First-principles data

2H-WSe2 (P63/mmc) with Ta on 4.17% of the W sites (6.7×10²⁰ cm⁻³) (bulk layered crystal, periodic array of neutral dopants, at the undoped r2SCAN+rVV10 lattice, no spin-orbit coupling) was studied in TASK on r2SCAN+rVV10 geometries (remark: the same calculation in HSE06 missed its lab check), where its optical effective mass (undoped host with as many holes in rigid bands) equals 0.816 m_e and its unscreened plasma energy (undoped host with as many holes in rigid bands) equals 1.07 eV.
Within PBEsol, HfO₂ in the polar orthorhombic Pca2_1 phase ((011) film, +3% biaxial strain, single domain, axis 1 = long axis, axis 3 ∥ P (fluorite reference)) (remark: not checked against measurements) is found to have a piezoelectric constant d33,f of a clamped film (along its normal) of -3.24 pm/V.
the elementary reaction *Al(Me-amd)(CH₃)₂ → *Al(Me-amd)(CH₃) + *CH₃ on IrAl(110) (Al/Ir termination) (Me-amd: N,N'-dimethylacetamidinate) was studied in RPBE//rev-vdW-DF2 (remark: the barrier may be too low, as DFT didn't follow the whole path), where its activation barrier from the adsorbed reactant equals 0.82 eV and its energy of the transition state relative to the gas-phase reactant equals 0.66 eV.
An O atom (neighbours Ga at 1.84 Å (which has 5 O), Ga at 2.09 Å (4 O), Ga at 2.21 Å (6 O), In at 2.27 Å (5 O); 2.27 Å from the defect) at an O vacancy (charge +1; the missing O was bonded to 3 Ga; nearest metals Ga at 1.8 Å, Ga at 2.0 Å, Ga at 2.2 Å, Ga at 3.1 Å and Zn at 3.1 Å) in non-crystalline In–Ga–Zn oxide with [In]:[Ga]:[Zn] = 1:4:1 was studied in LAK on r2SCAN geometries (remark: a learned potential made the glass; it may ionize in a larger cell; this form is never the stable one in HSE06), where its net s spin on the atom (in its PAW sphere) equals 0.011 electrons and its net p spin on the atom (in its PAW sphere) equals 0.066 electrons.
the reaction MoH2Cp2* → MoH2(Cp)* + (Cp)* on Mo(321) was studied in rev-vdW-DF2 (remark: the saddle has no imaginary mode on a rigid slab; it probably has a faster way to split), where its Mo-C distance in the transition state (breaking bond) equals 2.85 Å, its net Bader charge on the adsorbate in the transition state equals -1.43 e and its zero-point correction to the forward barrier equals 0.00 eV.
Within HSE06 on r2SCAN geometries, GaN (gallium nitride) [P6₃mc, #186] (wurtzite phase, under pure shear stress on the (112̄2) plane in the [1̄1̄23] direction) (remark: on a coarse k-mesh that may miss the band edges) is found to have a band gap (at r2SCAN's highest stress) of 2.00 eV.
V3B2 [P4/mbm] (r2SCAN structure) was studied in r2SCAN, where its ballistic conductance per area (across the (001) plane) equals 0.695 ×10¹⁵ S/m², its ballistic conductance per area (across the (100) plane) equals 0.494 ×10¹⁵ S/m², its ballistic conductance per area (across the (110) plane) equals 0.482 ×10¹⁵ S/m², its ballistic conductance per area (across the (101) plane) equals 0.635 ×10¹⁵ S/m² and its ballistic conductance per area (across the (111) plane) equals 0.597 ×10¹⁵ S/m².
the Sc + Hf system (two neutral atoms in free space) (projectile: Hf, target: Sc at rest, energy: lab frame, scattering: classical, potential: repulsive part, state: lowest found) was studied in scalar-relativistic r2SCAN (remark: not checked against measurements), where its nuclear stopping cross section (at 497 eV) equals 657 eV Å², its nuclear stopping cross section (at 1491 eV) equals 1240 eV Å², its nuclear stopping cross section (at 4970 eV) equals 2300 eV Å² and its nuclear stopping cross section (at 14911 eV) equals 3650 eV Å².
gaseous Ti(NH2)(NMe2) (name: amido(dimethylamido)titanium) was studied in B2GP-PLYP-D3(BJ)//ωB97X-D3(BJ) (remark: the singlet is spin-contaminated, so the true gap is probably about twice this; a structure keeps a stray imaginary mode), where its electronic energy of the singlet relative to the triplet equals 0.39 eV.
Within ωB97M-V//ωB97X-D3(BJ), the reactant-side complex on the gas-phase pathway from MoF₆ + Si(NH₂)(OSiH₃)₃ to Mo(NHSi(OSiH₃)₃)F₅ + HF (singlet; second reactant: a molecular model of an amino group on oxide; surface modeled: silicon oxynitride) (remark: not checked against measurements) is found to have an enthalpy at 298 K relative to the separated reactants of -47.2 kJ/mol.
An O atom (neighbours Ga at 1.82 Å (which has 4 O), In at 2.03 Å (4 O), Zn at 2.18 Å (3 O); 1.95 Å from the defect) at an O vacancy holding one H (charge 0; as H on metal; the missing O was bonded to 1 In, 1 Ga and 1 Zn; nearest metals Zn at 1.4 Å, Ga at 2.0 Å, In at 3.0 Å, In at 3.2 Å and Ga at 3.3 Å) in amorphous InGaZnO4 (cooled at 270 K/ps) was studied in HSE06 on r2SCAN geometries (remark: not checked against measurements; a learned potential made the glass; it may ionize in a larger cell; this form is never the stable one in HSE06), where its isotropic ¹⁷O hyperfine coupling equals -49.8 MHz, its principal ¹⁷O hyperfine value (smallest in size) equals -31.2 MHz, its principal ¹⁷O hyperfine value (middle in size) equals -31.6 MHz and its principal ¹⁷O hyperfine value (largest in size) equals -86.6 MHz.
an excess chlorine atom in a-Ti₃₅Si₂₂N₄₃ (in one cell, at the highest saddle of the easiest endless path, with nearby atoms Si 2.52, Ti 2.54, N 2.60, Si 2.61, Ti 2.61, Ti 2.62, N 2.64, N 2.81, N 2.87, Ti 3.02 Å away, without zero-point energy) was studied in PBEsol on rescaled r2SCAN geometries (remark: not checked against measurements; the chain of hops may not join up in DFT; for H in metallic glasses such barriers are mostly above the measured ones; a learned potential made the glass), where its activation energy of permeation (per atom, from Cl2 gas) equals 1.37 eV.
Within PBEsol, the band of the Si-O stretch of OH bonded to Si (mixed with the motion of the slab's own bonds; the lower in wavenumber of 2 such; one mode per cell) at the reacting site before the step O-H* + SiHCl3 → O-SiHCl2* + HCl on amorphous SiO2 with 4.1 OH per nm² (1.5 nm² cell) (remark: one small patch, and a learned potential made the glass) is found to have a mean length of the stretching bonds of 1.646 Å.
a Ga dangling-bond centre with two As and one O neighbours near the interface of Al₂O₃ and cation-terminated In₀.₅Ga₀.₅As(001) (0.5 Å into the In0.5Ga0.5As from interface 2, the lower cation-terminated (001) face of In0.5Ga0.5As against Al2O3, total charge 0, reaction: among the atoms of Ga• + HF, a step that breaks In-As, In-F, Al-O and O-H and forms Ga-F, In-H and Al-F) was studied in r2SCAN (remark: one path at one site in one model; a more direct path may be much lower; the products have a lower arrangement; only H's modes are counted, with one too many at the saddle; not checked against measurements), where its zero-point correction to the forward barrier (with hydrogen) equals -0.208 eV, its zero-point correction to the forward barrier (with deuterium) equals -0.147 eV, its zero-point correction to the reverse barrier (with hydrogen) equals -0.048 eV, its zero-point correction to the reverse barrier (with deuterium) equals -0.034 eV, its zero-point correction to the reaction energy (with hydrogen) equals -0.160 eV and its zero-point correction to the reaction energy (with deuterium) equals -0.114 eV.
Within r2SCAN, a Zn atom (neighbours O at 1.97, 2.00, 2.10 and 2.18 Å; H at 1.70 Å; nearest metal In at 3.16 Å; 1.7 Å from the defect) at interstitial H (charge 0; as H on metal; nearest metals Zn at 1.7 Å, Zn at 2.0 Å, In at 2.9 Å, In at 3.0 Å and In at 3.2 Å) in non-crystalline In–Ga–Zn oxide with [In]:[Ga]:[Zn] = 3:1:1 (remark: a learned potential made the glass; the structure isn't a minimum in HSE06; the isotropic part lacks core polarization; this form is never the stable one in HSE06) is found to have an isotropic ⁶⁷Zn hyperfine coupling of 16.6 MHz, a principal ⁶⁷Zn hyperfine value (smallest in size) of 1.5 MHz, a principal ⁶⁷Zn hyperfine value (middle in size) of 10.5 MHz and a principal ⁶⁷Zn hyperfine value (largest in size) of 37.9 MHz.
Si (Fd-3m) with Tl on 1.56% of the Si sites (7.7×10²⁰ cm⁻³) (periodic array of neutral dopants, at the undoped r2SCAN lattice, no spin-orbit coupling) was studied in TASK on r2SCAN geometries (remark: not checked against measurements), where its shift of the valence band edge on doping (aligned at the host's cores) equals 0.252 eV, its spectral weight kept by the valence band edge equals 80 %, its share of the valence band edge on Tl equals 9.8 %, its shift of the conduction band edge on doping (aligned at the host's cores) equals 0.052 eV, its spectral weight kept by the conduction band edge equals 97 % and its share of the conduction band edge on Tl equals 1.8 %.